First-principles data

Within RPBE on r²SCAN geometries, lanthanum impurity atoms dissolved in zirconium diboride (ZrB2) (P6/mmm) (chemical potentials bounded by the elemental phases or spontaneous vacancy formation, competing compounds not considered) (remark: the same calculation in r2SCAN missed its lab check; may not be converged with the cell's size; this route is in doubt) is found to have an equilibrium activation energy of diffusion by Zr vacancies, from its most stable site (Zr-rich) of 10.64 eV and an equilibrium activation energy of diffusion by Zr vacancies, from its most stable site (B-rich) of 7.65 eV.